Computed values

Zr2Ta2C3 (C2/m), neutral C vacancy / r2SCAN / energy of a vacancy of the most electronegative element: 2.25 eV / change of the net moment by a vacancy: 0.00 μB